Crystal, Symmetry, Method, Remark, Result
triclinic C8H6BrN3O2, "P-1, no. 2", r2SCAN+rVV10, -, carbon 2p occupation number per atom 2.4; centre of gravity of the occupied C 2p states with respect to the top of the valence band -5.72 eV; hydrogen 1s occupation number per atom 0.6; centre of gravity of the occupied H 1s states with respect to the top of the valence band -5.92 eV; oxygen 2p occupation number per atom 4.6; centre of gravity of the occupied O 2p states with respect to the top of the valence band -3.66 eV
K2NbH6, P-62m, DFT (r2SCAN), -, average volume per atom 12.1 Å³/atom
tetragonal BaPdSi3, "I4mm, no. 107", DFT (r2SCAN), -, C11 138 GPa; C12 61.3 GPa; C13 53.5 GPa; C33 120 GPa; C44 59.6 GPa; C66 45.2 GPa
tetragonal Fr2Cu2TiS4, "P42/mcm, no. 132", r2SCAN+rVV10, -, ⟨V_Bader⟩(Fr) 36.6 Å³; ⟨V_Bader⟩(Cu) 14.2 Å³; ⟨V_Bader⟩(Ti) 9.7 Å³; ⟨V_Bader⟩(S) 28.3 Å³
orthorhombic CuZrTiO5, "P212121, no. 19", r2SCAN+U, -, average partial charge on copper by Bader partitioning 1.23 e; average partial charge on zirconium by Bader partitioning 2.70 e; average partial charge on titanium by Bader partitioning 2.38 e; average partial charge on oxygen by Bader partitioning -1.26 e
trigonal LaZrNi2Ge2, "P-3m1, no. 164", DFT (r2SCAN), "metallic, and in good metals electrons carry most of the heat", electronic thermal conductivity at 300 K from the Wiedemann–Franz law (PBEsol) 14 W m-1 K-1; K/μ 1.88; longitudinal wave velocity 5.17 km/s; transverse acoustic velocity 2.88 km/s; average sound speed v_avg 3.21 km/s; Debye temperature T_D 362 K; minimum lattice thermal conductivity κ_min 0.87 W m-1 K-1
orthorhombic RuOBrCl, "Imm2, no. 44", r2SCAN+rVV10, -, electron effective mass along b 0.17 m_0; effective electron mass in the a direction 7.7 m_0
La6Pt13Zn4, Im-3m, DFT (r2SCAN), -, "abs. cross section per particle volume (small sphere in water, 400–700 nm) 16 μm²/μm³; abs. cross section per particle volume (small sphere in water, 700–1350 nm) 5.1 μm²/μm³"
hexagonal Zr2As, "P-62m, no. 189", DFT (r2SCAN), -, ⟨V_Bader⟩(Zr) 17.5 Å³; ⟨V_Bader⟩(As) 24.6 Å³
monoclinic Ba2FeV2O8(OH), "P21/m, no. 11", r2SCAN+U, -, ⟨μ_spin(Fe)⟩ including induced moments 5 μB
triclinic PdAlF6, "P-1, no. 2", DFT (r2SCAN), -, theoretical VBM–CBM gap 1.13 eV
tetragonal LaZn3Si, "I4mm, no. 107", DFT (r2SCAN), -, formation enthalpy -0.51 eV per atom
rhombohedral Ta7W, "R-3m, no. 166", DFT (r2SCAN), -, tantalum 5d occupation number per atom 4.0; mean energy of the filled tantalum 5d states measured from the Fermi level -1.78 eV; tungsten 5d occupation number per atom 5.0; mean energy of the filled tungsten 5d states measured from the Fermi level -2.03 eV
orthorhombic BaCa2ZnO4, "Cmcm, no. 63", DFT (r2SCAN), -, average volume per atom 14.9 Å³/atom
orthorhombic ordered LaGe0.75Si0.25, "Pmm2, no. 25", DFT (r2SCAN), -, C11 117 GPa; C12 49.9 GPa; C13 27.5 GPa; C22 117 GPa; C23 46.5 GPa; C33 129 GPa
C2H10Ce2F10N2, C2/c, r2SCAN+rVV10 shifted to the HSE06 gap, -, RI at 589 nm (along b) 1.70; index of refraction at 589 nm along a principal axis tilted 27° from a 1.72; refractive index n for 589 nm light polarised at 28° to the c axis 1.73